{"formula": "Rh(211) slab with a NH2 adsorbate layer", "case": "surface cell area 1.07 nm²", "xc": "RPBE//rev-vdW-DF2", "remark": "lies above a mixture of thinner and denser layers in rev-vdW-DF2", "mean reaction energy per adsorbate for forming the adlayer from NH3(g) and H2(g), at 16.9 nm⁻² [eV]": 1.06}
{"formula": "a bilayer of H-WSTe (S-W-Te from the bottom) on MoSe2 midway between AbA BcB and AbA CaC stacking", "case": "sites lettered from the bottom, anions in capitals, strained to a common lattice", "xc": "HSE06-D3(BJ) on r²SCAN+rVV10 geometries", "remark": "not checked against measurements; sensitive to the layer spacing, which this method didn't relax", "E − E(AbA BcB) [meV per unit cell]": 34.37}
{"formula": "I in place of one Pd atom in the top plane of the Pd(111) surface", "case": "I relaxes off the site", "xc": "rev-vdW-DF2", "remark": "this method missed its lab check on pure metals", "I-for-Pd substitutional energy with μ(I) = E(HI, gas) − ½E(H2, gas) and μ(Pd) = E(solid Pd) per atom [eV]": -1.53, "energy change on moving the impurity to this site from an equivalent site 4.5 Å below the surface [eV]": -1.74}
{"formula": "Cp adlayer on Si-terminated TaSi2(10-12)", "case": "surface cell area 2.04 nm²", "xc": "r²SCAN+rVV10//rev-vdW-DF2", "remark": "not checked against measurements; the surface itself rearranges", "mean reaction energy per adsorbate for forming the adlayer from CH4(g) and H2(g), at 5.4 nm⁻² [eV]": 6.66}
{"formula": "non-crystalline Ga-Zn oxide of metal composition Ga:Zn = 1:1", "case": "O atom (bonded to 2 Ga and 1 Zn; 3.09 Å from the defect) at an O vacancy (charge 0; the missing O was bonded to 2 Ga and 1 Zn; nearest metals Zn at 1.6 Å, Ga at 1.6 Å, Ga at 2.7 Å, Zn at 3.7 Å and Ga at 3.7 Å)", "xc": "HSE06 on r²SCAN geometries", "remark": "such values missed their lab check; a learned potential made the glass", "nuclear quadrupole coupling constant C_Q of ¹⁷O [MHz]": 4.28}
{"formula": "single Pd adatom at a densely packed step edge of W(110)", "xc": "transition-state theory on RPBE with r²SCAN+rVV10's prefactor", "remark": "the same calculation in r2SCAN+rVV10 missed its lab check on barriers", "hop-over (roll-over) step-descent rate per path at 25 °C [s⁻¹]": 39, "hop-over (roll-over) step-descent rate per path at 100 °C [s⁻¹]": 4900, "hop-over (roll-over) step-descent rate per path at 250 °C [s⁻¹]": 1.2e+06, "hop-over (roll-over) step-descent rate per path at 400 °C [s⁻¹]": 2.7e+07}
{"formula": "hydroxylated α-Al2O3(0001) slab carrying 15.3 bridging OH groups per square nanometer of surface", "case": "F atom (bonded to Ta; accepting an H bond from O; one of 5 alike) of intact adsorbed TaF5, adsorbed at a surface density of 0.73 × 10¹⁴ per cm²", "xc": "PBEsol ΔSCF on r²SCAN+rVV10 geometries", "remark": "its lab check passed, but had no case like this; a bond of the surface opens", "F 1s XPS binding energy referred to the vacuum level of the surface before adsorption and calibrated to a single measured peak [eV]": 690.17}
{"formula": "indium gallium zinc oxide (InGaZnO4)", "sg": "P2/m, monoclinic", "case": "complex formed by a tin atom occupying an indium lattice site and a missing indium atom (SnIn–VIn), Ga and Zn ordered in rows, charge -2, on the In site with 6 O at 2.15 to 2.21 Å and the In site with 6 O at 2.17 to 2.23 Å, atom: Sn with 6 O at 1.99 to 2.19 Å, part of the defect", "xc": "HSE06 ΔSCF on r²SCAN geometries", "remark": "such values missed their lab check, which had only other elements", "Sn 3d core-level binding energy shift relative to substitutional Sn on the Ga site in charge state +1 [eV]": -1.49}
{"formula": "gas-phase dissociative electron attachment e⁻ + WCp(CO)2(NO) → WCp(CO)2 + NO⁻", "xc": "r²SCAN-D4//ωB97X-D3(BJ)", "remark": "not checked against measurements; a ground state's spin is unsure", "thermochemical threshold E_th(0 K) [eV]": 4.21}
{"formula": "reaction 12 IrSi(s) + Si3H8(g) → 3 Ir4Si5(s) + 4 H2(g)", "xc": "rev-vdW-DF2", "remark": "not checked against measurements", "electronic reaction energy ΔE_r [eV]": -2.29, "Gibbs reaction energy at 200 °C, all gases at 1 bar each [eV]": -3.43, "Gibbs reaction energy at 300 °C, all gases at 1 bar each [eV]": -3.63, "Gibbs reaction energy at 400 °C, all gases at 1 bar each [eV]": -3.84}
{"formula": "gas-phase reaction Cd(NEtMe)2 → CdH(NEtMe) + MeN=CHMe", "xc": "transition-state theory on ωB97M(2)//PBE0-D3(BJ)", "remark": "not checked against measurements", "log10(k∞/s⁻¹) at 200 °C": -6.2, "log10(k∞/s⁻¹) at 300 °C": -2.8, "log10(k∞/s⁻¹) at 400 °C": -0.4}
{"formula": "•Si≡C3 defect near the interface of SiO2 on polar-face 4H-SiC in model 3", "case": "0.6 Å into the 4H-SiC from interface 1, the Si face, (0001), of 4H-SiC against SiO2, total charge +1, reaction: Si-H → bare Si + H in a nearby bond", "xc": "HISS + transition-state theory with a kT/h prefactor", "remark": "one path at one site in one model; the bonds that change differ from those named; the same calculation in HSE06 missed its lab check", "log10 of the reverse-reaction rate per second with zero-point vibrational energy correction, 125 °C": 1.9, "log10 of the reverse-reaction rate per second with zero-point vibrational energy correction, 400 °C": 6.6}
{"formula": "beta-Si3N4", "case": "interstitial iron (Fe_{i}), N↑ − N↓ equivalent to 4 μB at q = +2 and 3 μB at q = +1", "xc": "r²SCAN + one-dimensional multiphonon theory with HSE06 coupling", "remark": "other routes probably dominate; such values missed their lab check badly, and real capture can be far faster", "direct nonradiative multiphonon hole capture cross section at room temperature, initial charge state +1 [cm²]": 4e-24}
{"formula": "Mo(cyclo[C(CH2)CHCHCHCHCH])(PhMe) adsorbed on Mo(110)", "xc": "RPBE//rev-vdW-DF2", "remark": "the same calculation in rev-vdW-DF2 missed its lab check", "formation energy with Mo(s), CH4(g) and H2(g) as reference states [eV]": 15.76}
{"formula": "reaction Ru(dmpd)2* + O* → Ru(dmpd)* + CH3C(CH2)CHC(CH2)(CH3)O* on Ru(10-15)", "case": "dmpd: 2,4-dimethylpentadienyl", "xc": "rev-vdW-DF2", "remark": "this method puts whole depositions too far uphill", "energy of reaction with all species adsorbed separately [eV]": -0.48}
{"formula": "SiF(a) → F(a) + Si(a) dissociation step on the Si-terminated (112) facet of tetragonal MoSi2", "xc": "RPBE//rev-vdW-DF2", "remark": "the surface itself rearranges", "energy barrier for the surface reaction from the adsorbed initial state [eV]": 0.70}
{"formula": "beta-Ga2O3", "sg": "C2/m", "case": "Mn on Ga's site, charge +1, spin 3/2, on the Ga site with 6 O at a mean 2.00 Å, about Cs symmetry, nucleus: O with 3 Ga at 1.89 to 2.13 Å and 1 Mn at 1.92 Å, 1.92 Å from the atom with the most spin", "xc": "r²SCAN on HSE06 geometries", "site spin magnetisation (Voronoi-cell integration) [electrons]": -0.012}
{"formula": "non-crystalline In-Ga oxide of metal composition In:Ga = 1:5", "case": "Ga atom (bonded to 5 O; to 6 O without the defect; 2.45 Å from the defect) at an O vacancy holding one H (charge -1; as H on metal; the missing O was bonded to 1 In and 2 Ga; nearest metals Ga at 1.9 Å, In at 2.0 Å, Ga at 2.4 Å, Ga at 3.4 Å and Ga at 3.6 Å)", "xc": "r²SCAN", "remark": "such values missed their lab check; a learned potential made the glass; metals trap two of the electrons, and in HSE06 such forms are almost never as stable as charge +1", "NQCC C_Q for Ga-71 [MHz]": 24.2, "electric field gradient asymmetry parameter": 0.37}
{"formula": "non-crystalline In-Ga oxide of metal composition In:Ga = 3:1", "case": "In atom (bonded to 5 O; 2.70 Å from the defect) at interstitial H (charge -1; as a hydroxyl; nearest metals In at 2.7 Å, In at 2.7 Å, In at 2.7 Å, Ga at 2.8 Å and In at 3.2 Å)", "xc": "r²SCAN", "remark": "such values missed their lab check, which had only other elements; a learned potential made the glass; metals trap two of the electrons, and in HSE06 such forms are almost never as stable as charge +1; includes a lasting rearrangement of the glass", "nuclear quadrupole interaction constant C_Q(¹¹⁵In) [MHz]": 131, "electric field gradient asymmetry parameter": 0.71}
{"formula": "zinc-blende SiGe", "case": "complex formed by a missing silicon atom and interstitial hydrogen (v_{Si}–H_{i}), an ordered alloy, charge -1, spin 1, about C3v symmetry, nucleus: Si with 4 Ge at 2.40 to 2.41 Å, 6.19 Å from the atom with the most spin, mean of 6 alike", "xc": "r²SCAN on HSE06 geometries", "site spin magnetisation (Voronoi-cell integration) [electrons]": 0.018}
{"formula": "vanadium silicide (VSi2)", "sg": "P6222, hexagonal", "case": "hop of a host Si atom into an adjacent Si vacancy, jump vector (0.33, 0.65, 0) in fractional coordinates, jump length 2.56 Å", "xc": "r²SCAN + a wind-force scattering model", "remark": "this method missed its lab check; the calculated sign isn't robust; its sign is often wrong in transition metals", "electron-wind parameter K = ρZ_wind for I ∥ jump vector, counted negative when the wind drives the atom along the electron flow [micro-ohm cm]": 6}
{"formula": "Si(111), with one F on each top Si atom", "case": "etch step (*Si)3Si• + XeF2(g) → (*Si)3SiF + XeF(g) (the dangling bond taking F from XeF2), 1.15 nm² cell", "xc": "HSE06-D3(BJ)//r²SCAN+rVV10 with a CCSD(T) cluster correction", "remark": "this method missed its lab check on barriers; no saddle was found; semilocal DFT tends to lower or remove radicals' barriers; the barrier from the intact adsorbed state is unknown", "overall activation energy with desorption included, taken as the largest climb from any state to a later one [eV]": 0.11}
{"formula": "F-transfer step from adsorbed CF2O to the Ir(111) surface, CF2O* → CFO* + F*", "xc": "optB88-vdW//rev-vdW-DF2", "remark": "not checked against measurements", "energy of reaction with all species adsorbed separately [eV]": -0.61}
{"formula": "bixbyite In2O3", "sg": "Ia-3", "case": "Mn on In's site, charge 0, spin 2, on the In site with 6 O at a mean 2.19 Å, about C2 symmetry, nucleus: In with 6 O at 2.10 to 2.23 Å, 3.87 Å from the atom with the most spin, mean of 2 alike", "xc": "HSE06", "remark": "the isotropic part lacks core polarization", "smallest-magnitude principal component of the indium-115 hyperfine interaction [MHz]": 4.48, "indium-115 hyperfine tensor eigenvalue with the second-largest absolute value [MHz]": 4.87, "¹¹⁵In HFC tensor principal value of greatest magnitude [MHz]": 5.85}
{"formula": "Al2Ti", "sg": "Cmmm", "case": "Ti on Al's site, the 2b Al site, with the a axis shorter than b", "xc": "PBEsol + defect scattering theory", "remark": "not checked against measurements; it's magnetic in only some functionals", "isotropic average of the dilute-limit defect resistivity per at.% [μΩ cm per at.%]": 32.7}
{"formula": "WC-type MoP", "case": "single-crystalline, (10-10) top surface, I ∥ [0001], specularity parameter p = 0 at all surfaces", "xc": "r²SCAN + a Boltzmann size-effect model", "remark": "not checked against measurements; its bulk resistivity comes from a calculation that missed its lab check", "resistivity of a 5 nm wide square wire at 295 K [micro-ohm cm]": 21.9, "resistivity of a 10 nm wide square wire at 295 K [micro-ohm cm]": 15.2, "resistivity of a 20 nm wide square wire at 295 K [micro-ohm cm]": 11.9}
{"formula": "scission of surface-bound BN into adsorbed B and N on the Si-terminated (011) plane of PtSi (Miller indices referred to axes with b < a < c)", "xc": "rev-vdW-DF2", "remark": "not checked against measurements; the surface itself rearranges", "energy of reaction with all species adsorbed separately [eV]": 2.31}
{"formula": "non-crystalline In-Zn oxide of metal composition In:Zn = 2:1", "case": "In atom (neighbours O at 2.09, 2.11, 2.13 and 2.58 Å; H at 1.88 Å; nearest metal In at 3.37 Å; 1.88 Å from the defect) at an O vacancy holding one H (charge +1; as H on metal; the missing O was bonded to 3 In; nearest metals In at 2.0 Å, In at 2.1 Å, In at 2.8 Å, In at 3.3 Å and In at 3.7 Å)", "xc": "HSE06 ΔSCF on r²SCAN geometries", "remark": "not checked against measurements; a learned potential made the glass; without the cell's charged background, about 0.2 eV higher per unit of positive charge", "In 3d XPS binding energy shift vs. the mean over In atoms in the defect-free film [eV]": 0.60}
{"formula": "SiO2 (amorphous, Si:OH = 6:1, model formula Si36O75H6)", "case": "one H2 molecule", "xc": "r²SCAN on r²SCAN+rVV10 geometries", "remark": "not checked against measurements; the glass is a bond-switching model", "energy barrier for permeation from the gas phase to the highest saddle point on the most favourable path through the glass, median across 5 simulation cells [eV]": 0.39, "median diffusion activation energy E_D (5 cells, maximum along the most favourable pathway through the glass, measured from the most stable site) [eV]": 0.45}
{"formula": "a shorted capacitor of tetragonal (P4mm) PbZr0.5Ti0.5O3 (001) between Cu(001) electrodes", "case": "17 cation planes thick, ending in PbO, ordered alloy, fcc Cu strained to fit the film, single domain", "xc": "LDA on r²SCAN+rVV10 geometries", "remark": "not checked against measurements; an interface reacted", "normal component of the electric field within the film (negative if directed against the polarisation) [MV/cm]": -0.4}
{"formula": "polar Pca2₁ phase of Hf0.5Zr0.5O2 with 12.5 cat.% Y and 12.5 cat.% Ta", "case": "stress-free boundary conditions, one quasirandom Hf12Zr12Y4Ta4O64 simulation cell, whole-cell polarization switching that swaps polar and spacer layers", "xc": "r²SCAN+rVV10", "average anion displacement during polarization switching, measured against the cations [Å]": 0.567, "path-averaged effective charge of an anion [e]": -1.96}
{"formula": "reaction SiFCl2I(g) + e⁻ → SiFCl2(g) + I⁻(g)", "xc": "B2GP-PLYP-D3(BJ)//ωB97X-D3(BJ)", "remark": "not checked against measurements", "thermochemical threshold E_th(0 K) [eV]": 0.26}